Computed values

A Zn atom (bonded to 4 O; 2.73 Å from the defect) at an O vacancy (charge +2; the missing O was bonded to 3 Zn; nearest metals Zn at 2.1 Å, Zn at 2.7 Å, Zn at 2.7 Å, Ga at 3.2 Å and Zn at 3.3 Å) in amorphous gallium zinc oxide with an atomic Ga:Zn ratio of 1:2 was studied in HSE06 on r2SCAN geometries (remark: such values missed their lab check; a learned potential made the glass; includes a lasting rearrangement of the glass; the sign means little, as η is near 1), where its QCC C_Q for Zn-67 equals -32.0 MHz.
the reaction Al(CH3)3* → Al(CH3)2* + CH3* on Al/Ir-terminated IrAl(110) precovered with 7.8 CH3 per nm² (1.02 nm² cell) was studied in optB88-vdW//rev-vdW-DF2 (remark: the same calculation in rev-vdW-DF2 missed its lab check on clean surfaces' barriers; the surface itself rearranges; the layer rearranges into a higher form than its reference, and a lower one may exist; getting through the layer probably has a higher barrier; no saddle was found on the path), where its E$_{max}$ of the proposed path vs. gas-phase reactant equals 1.23 eV.
Within harmonic transition-state theory on RPBE//rev-vdW-DF2, the dissociation of adsorbed SiH$_2$Cl to adsorbed SiHCl and H on Sc/Si-terminated ScSi(010) (unit cell with c < a < b) (remark: a pose with a barely broken bond is lower; the barrier may be far too high, as the top wasn't joined to the reactant; no saddle, as the path falls straight to the products) is found to have a base-10 logarithm of the per-site reverse rate constant in s⁻¹ at 300 °C and unit coverages of 5.9.
Within DFT-r2SCAN, an interstitial Ti atom in organosilicate glass (SiCOH) with 25% CH$_2$ bridges (charge +3 e, most stable site in each amorphous cell, cell-averaged) (remark: this method missed its lab check; the glass is a bond-switching model) is found to have a distance from Ti to its nearest neighbor of 1.99 Å.
Within rev-vdW-DF2, the reaction HCOOH* → CHOH* + O* on Ru(10-15) precovered with 8.9 O per nm² (1.35 nm² cell) (remark: the barrier may be too high, as the path starts above the reactants' lowest state; the layer rearranges into a higher form than its reference, and a lower one may exist; the search may have missed a lower arrangement of the layer) is found to have an oxygen-carbon distance in the activated complex (bond being broken) of 1.98 Å, a ν$_{imag}$ of the transition state (magnitude, slab frozen) of 322 1/cm, a net charge on the adsorbate at the saddle point (Bader partitioning) of -0.49 e and a ZPVE correction to the forward barrier height of -0.06 eV.
interstitial H in non-crystalline In-Sb oxide of metal ratio In:Sb = 5:1 (site-averaged) was studied in HISS + transition-state theory with r2SCAN prefactors (remark: a learned potential made the glass; not checked against measurements; only 4 of 12 sites gave a value; a larger cell would probably lower r2SCAN's barrier at most sites), where its log10 of the hop rate (s⁻¹) for the lowest-barrier jump of metal-bound H to form a hydroxyl, charge state -1, 100 °C equals 1.8, its log10 of the hop rate (s⁻¹) for the lowest-barrier jump of metal-bound H to form a hydroxyl, charge state -1, 250 °C equals 5.0 and its log10 of the hop rate (s⁻¹) for the lowest-barrier jump of metal-bound H to form a hydroxyl, charge state -1, 400 °C equals 6.9.
The point defect $\mathrm{Sr_{Pb}}$ in rocksalt PbSe (Fm-3m, #225) (Δμ$_i$ = 0 for all elements, relative to the elemental phases) was studied in r2SCAN+rVV10 with HSE06 band edges (remark: not checked against measurements), where its formation energy with the Fermi level at midgap equals -3.33 eV and its preferred defect charge q with the electron chemical potential at mid-gap equals 0.00 e.
Within DFT-HSE06, the point defect $\mathrm{As_{Zn}}$ in zincblende ZnS (F-43m, #216) is found to have a d$_{NN}$(As–S) at q = 0 of 2.39 Å, an As dopant offset from the lattice site at q = 0 of 0.74 Å, a d$_{NN}$(As–S) at q = -1 of 2.43 Å and an As dopant offset from the lattice site at q = -1 of 0.86 Å.
Within PBEsol on HSE06 geometries, the point defect $\mathrm{W_{Sn}}$ in rutile SnO$_2$ (P4$_2$/mnm, #136) (charge +1, spin 1/2, about D2h symmetry, nucleus: O with 3 Sn at 2.06 to 2.08 Å, 3.8 Å from the atom with the most spin, mean of 4 alike) (remark: sensitive to the k-mesh) is found to have an a$_{iso}$(¹⁷O) of -13.4 MHz, an anisotropic ¹⁷O hyperfine coupling constant b (A∥ = a + 2b) of -1.51 MHz, a ¹⁷O NQCC of 6.60 MHz and a ∫(ρ↑ − ρ↓) dV over the atom's Voronoi cell of 0.011 electrons.
Within LAK on r2SCAN geometries, an O atom (bonded to 2 In and 2 Zn; 2.67 Å from the defect) at an O vacancy (charge +2; the missing O was bonded to 2 In and 2 Zn; nearest metals Zn at 2.3 Å, In at 2.4 Å, In at 2.4 Å, Zn at 2.7 Å and In at 3.8 Å) in amorphous In-Zn oxide (In:Zn = 5:1) (remark: such values missed their lab check; a learned potential made the glass; the sign means little, as η is near 1) is found to have a ¹⁷O quadrupole coupling constant (C_Q) of 1.42 MHz.
an interstitial H atom near the interface of a Si$_4$O$_5$N$_2$ layer on Si(001) (1.3 Å deep in the Si from interface 1, bonds to 1 N at charge +1 vs. 1 Si at charge -1) was studied in TASK (remark: one site in one model; one charge is only metastable; its rebonding leaves an atom further out short of a bond; its depth differs with its charge; the same calculation in HSE06 missed its lab check), where its E$_t$ − E$_v$ (+1/0), Si equals 1.07 eV.
polar orthorhombic (Pca21) HfO2 with Sc on 6.25% of the cation sites and compensating vacancies on 1.56% of the O sites ((001) film at -2% biaxial strain, one quasi-random Hf30Sc2O63 cell, uniform polarization reversal with the polar and spacer layers swapping roles) was studied in DFT-PBEsol (remark: the same calculation in r2SCAN+rVV10 missed its lab check; real films switch at far lower fields), where its intrinsic coercive field from the maximum slope of the switching path, forward equals 15.0 MV/cm and its intrinsic E$_c$ from the steepest slope of the path (backward) equals 14.0 MV/cm.
Vacancy-mediated Rh diffusion in Ti$_3$SiC$_2$ (P6$_3$/mmc, #194) (replacing silicon, with a silicon-site vacancy as its partner) was studied in DFT-r2SCAN (remark: not checked against measurements), where its impurity–vacancy binding energy (positive if attractive) equals -0.04 eV.
A Zn atom (bonded to 5 O; to 6 O without the defect; 2.64 Å from the defect) at an O vacancy holding one H (charge +1; as H on metal; the missing O was bonded to 2 Ga and 1 Zn; nearest metals Ga at 1.6 Å, Zn at 2.6 Å, Ga at 2.7 Å, Ga at 2.9 Å and Ga at 3.1 Å) in amorphous InGaZnO_x (In/Ga/Zn molar ratio 1/2/1) was studied in HSE06 on r2SCAN geometries (remark: such values missed their lab check; a learned potential made the glass), where its QCC C_Q for Zn-67 equals -17.7 MHz.
gaseous AlMe(NHMe) (name: methyl(methylamido)aluminium) was studied in binary-encounter-Bethe (BEB) theory on G0W0 levels//ωB97X-D3(BJ) (remark: not checked against measurements), where its total electron-impact ionization cross section at 8 eV equals 0.0952 Å², its total electron-impact ionization cross section at 10 eV equals 0.621 Å², its total electron-impact ionization cross section at 12 eV equals 1.37 Å², its total electron-impact ionization cross section at 15 eV equals 2.80 Å², its total electron-impact ionization cross section at 20 eV equals 5.73 Å² and its total electron-impact ionization cross section at 30 eV equals 9.56 Å².
the abstraction reaction Zn(CH$_3$)$_2$ + NH$_2$ → Zn(CH$_2$)(CH$_3$) + NH$_3$ in the gas phase was studied in ωB97M-V//ωB97X-D3(BJ) (remark: this method missed its lab check on activation energies), where its enthalpy of activation at 298 K (doublet pathway, from separated reactants) equals 32.3 kJ mol⁻¹.